Computed values

formula & symmetry & case & theory & remark & result \\
\hline
Pd$_{2}$Cr & Fmmm, #69 & - & PBEsol+DMFT & - & largest paramagnetic-state d-shell local moment at long times 3.793 Bohr magnetons; largest instantaneous d-shell magnetic moment 3.974 Bohr magnetons \\
O1-NiO$_{2}$ & P$\bar{3}$m1, #164 & - & PBEsol+DMFT & - & largest paramagnetic-state d-shell local moment at long times 0.025 Bohr magnetons; largest instantaneous d-shell magnetic moment 1.196 Bohr magnetons \\
CuCrTe2 & R-3m & at 8 GPa & PBEsol+DMFT & - & largest paramagnetic-state d-shell local moment at long times 2.423 Bohr magnetons; largest instantaneous d-shell magnetic moment 2.874 Bohr magnetons \\
InRhFeHf & F$\bar{4}$3m, #216 & - & PBEsol+DMFT & - & largest paramagnetic-state d-shell local moment at long times 0.366 Bohr magnetons; largest instantaneous d-shell magnetic moment 1.760 Bohr magnetons; effective mass enhancement 1.610 \\
Ti3Ta2AlC2 & P3m1 & - & PBEsol+DMFT & - & largest paramagnetic-state d-shell local moment at long times 0.260 Bohr magnetons; largest instantaneous d-shell magnetic moment 1.667 Bohr magnetons; effective mass enhancement 1.133 \\
TiSnBr$_{6}$ & Fm$\bar{3}$m, #225 & - & PBEsol+DMFT & - & largest paramagnetic-state d-shell local moment at long times 0.000 Bohr magnetons; largest instantaneous d-shell magnetic moment 1.342 Bohr magnetons \\
MoO$_{5}$P & C2/c & at 2 GPa & PBEsol+DMFT & - & largest paramagnetic-state d-shell local moment at long times 0.733 Bohr magnetons; largest instantaneous d-shell magnetic moment 1.676 Bohr magnetons; effective mass enhancement 1.876 \\
Cd$_{2}$CuSrF$_{8}$ & Cmmm, #65 & - & PBEsol+DMFT & - & largest paramagnetic-state d-shell local moment at long times 0.968 Bohr magnetons; largest instantaneous d-shell magnetic moment 0.986 Bohr magnetons \\
Co$_{4}$TaSi$_{5}$ & P4/mmm, #123 & - & PBEsol+DMFT & - & largest paramagnetic-state d-shell local moment at long times 0.199 Bohr magnetons; largest instantaneous d-shell magnetic moment 1.312 Bohr magnetons; effective mass enhancement 1.263 \\
Al$_{4}$RuCo$_{5}$WTi & Pmmm, #47 & - & PBEsol+DMFT & - & largest paramagnetic-state d-shell local moment at long times 0.361 Bohr magnetons; largest instantaneous d-shell magnetic moment 1.586 Bohr magnetons; effective mass enhancement 1.525 \\
MnPtZn2 & I4/mmm & at 3 GPa & PBEsol+DMFT & - & largest paramagnetic-state d-shell local moment at long times 3.427 Bohr magnetons; largest instantaneous d-shell magnetic moment 3.564 Bohr magnetons \\
ZrV3C2N2 & P-6m2 & - & PBEsol+DMFT & - & largest paramagnetic-state d-shell local moment at long times 0.441 Bohr magnetons; largest instantaneous d-shell magnetic moment 1.757 Bohr magnetons; effective mass enhancement 1.423 \\
CuPtF$_{4}$ & Immm, #71 & uniaxial strain ε = -1.5% along [100] & PBEsol+DMFT & - & largest paramagnetic-state d-shell local moment at long times 0.957 Bohr magnetons; largest instantaneous d-shell magnetic moment 0.994 Bohr magnetons \\
L12 Fe$_{3}$Ge & - & +2% axial strain along [001] at fixed cross-section & PBEsol+DMFT & - & largest paramagnetic-state d-shell local moment at long times 1.633 Bohr magnetons; largest instantaneous d-shell magnetic moment 2.240 Bohr magnetons; effective mass enhancement 4.114 \\
Pt$_{3}$Rh$_{3}$IrFe$_{2}$ & Cm, #8 & - & PBEsol+DMFT & not the ground state & largest paramagnetic-state d-shell local moment at long times 2.499 Bohr magnetons; largest instantaneous d-shell magnetic moment 2.777 Bohr magnetons \\
Cu$_{4}$Ni$_{3}$Fe & I4/mmm, #139 & under 15 GPa & PBEsol+DMFT & - & largest paramagnetic-state d-shell local moment at long times 2.368 Bohr magnetons; largest instantaneous d-shell magnetic moment 2.594 Bohr magnetons \\
Co$_{3}$Mo & I4/mmm, #139 & - & PBEsol+DMFT & - & largest paramagnetic-state d-shell local moment at long times 0.478 Bohr magnetons; largest instantaneous d-shell magnetic moment 1.756 Bohr magnetons; effective mass enhancement 1.630 \\
Mo$_{2}$Ba$_{2}$PO$_{5}$ & P4/mmm, #123 & - & PBEsol+DMFT & - & largest paramagnetic-state d-shell local moment at long times 0.328 Bohr magnetons; largest instantaneous d-shell magnetic moment 1.742 Bohr magnetons; effective mass enhancement 1.307 \\
Co$_{8}$HfMg$_{3}$ & P3m1, #156 & - & PBEsol+DMFT & - & largest paramagnetic-state d-shell local moment at long times 0.462 Bohr magnetons; largest instantaneous d-shell magnetic moment 1.478 Bohr magnetons; effective mass enhancement 1.717 \\
RuAgCsCl$_{6}$ & P312, #149 & - & PBEsol+DMFT & - & largest paramagnetic-state d-shell local moment at long times 1.758 Bohr magnetons; largest instantaneous d-shell magnetic moment 2.132 Bohr magnetons \\
Cr$_{2}$FeTe$_{4}$ & C2/m, #12 & - & PBEsol+DMFT & - & largest paramagnetic-state d-shell local moment at long times 3.228 Bohr magnetons; largest instantaneous d-shell magnetic moment 3.485 Bohr magnetons \\
VNb$_{3}$As$_{4}$Te$_{4}$ & C2, #5 & - & PBEsol+DMFT & - & largest paramagnetic-state d-shell local moment at long times 1.902 Bohr magnetons; largest instantaneous d-shell magnetic moment 2.500 Bohr magnetons \\
Ni$_{3}$NbTe$_{4}$ & P$\bar{4}$3m, #215 & - & PBEsol+DMFT & - & largest paramagnetic-state d-shell local moment at long times 0.191 Bohr magnetons; largest instantaneous d-shell magnetic moment 1.745 Bohr magnetons; effective mass enhancement 1.461 \\
MoOBr$_{2}$ & C2/m, #12 & - & PBEsol+DMFT & - & largest paramagnetic-state d-shell local moment at long times 0.232 Bohr magnetons; largest instantaneous d-shell magnetic moment 1.720 Bohr magnetons; effective mass enhancement 1.268 \\